First-principles data

## Al-terminated D022 Al3Hf(001) with a flat, clean surface, primitive surface unit cell
r²SCAN results
remark: not checked against measurements
fraction of electrons reflected into another band: 0.12

## Si–O bond cleavage in SiH(OSiH3)2–OSiH3 (hydrogen silsesquioxane cluster model) by F⁻ in aqueous solution, explicit solvation by 3 further H2O, 1 mol dm⁻³ etchant, by an associative mechanism
ωB97M-V/C-PCM//B3LYP-D4 results
remark: this method missed its lab check; the change with temperature is unreliable
log10 of the Eyring rate per bond in s⁻¹ (80 °C, 1 mol/L of etchant): 1.2

## rutile TiO2 with 2 Ti replaced by Y and 1 oxygen vacancy in a supercell of 8 formula units, lowest-energy configuration found, (001) film under +2% biaxial strain, space group Imm2
GGA-PBEsol results
remark: not checked against measurements
strain energy relative to the stress-free cell: 19.3 meV per formula unit
mean in-plane stress (positive if tensile): 4.3 GPa

## InMe3 adsorbed on hydroxylated monoclinic HfO2(001), with 7.6 bridging OH per nm², not dissociated, surface concentration 0.95E14 cm-2
r2SCAN+rVV10 results
deformation energy of the surface: 0.18 eV
deformation energy of the adsorbate: 0.16 eV
interaction energy of the deformed adsorbate and surface: -1.56 eV
nonlocal dispersion term of the adsorption energy: -0.45 eV

## organosilicate glass (SiCOH) with one methyl group to each Si (modelled as Si22C22O33H66), one HCl molecule
transition-state theory on rev-vdW-DF2 on r2SCAN+rVV10 geometries results
remark: not checked against measurements; the glass is a bond-switching model; may hold only below about 10^5 Pa; uncertain by an order of magnitude or more; a real film may be far more permeable; in some cells a lower path may be missing, or the top is approximate, as no saddle converged, or one of the path's saddles is unconfirmed, so the barrier may be too low
log10 of the permeability in mol/(m s Pa) (dilute gas, 25 °C, median over 5 cells): -17.1

## cubic SrTiO3 in Pm-3m, F(O) defect
HSE06 + a hydrogenic model with r2SCAN's band mass results
remark: the host's gap is unsure; this method missed its lab check
transition level above valence band (+1/0): 3.33 eV
transition level below conduction band (+1/0): 0.00 eV

## decomposition of adsorbed Al(acac)Cl2 to adsorbed AlCl2 and an adsorbed acetylacetonate ligand on the Al/Co-terminated (110) surface of CoAl, acac: acetylacetonate
harmonic transition-state theory on RPBE//rev-vdW-DF2 results
remark: the reactant is unbound in this method, so this means little
log10 of the forward rate constant in s⁻¹ (200 °C): 6.1
log10 of the forward rate constant in s⁻¹ (300 °C): 7.3
log10 of the forward rate constant in s⁻¹ (400 °C): 8.2

## clean (100) surface of TiN, intact adsorbed N2O, θ = 0.86 nm⁻²
r2SCAN on r2SCAN+rVV10 geometries results
remark: at best metastable, as a reacted form is lower
work function with the adsorbate: 3.76 eV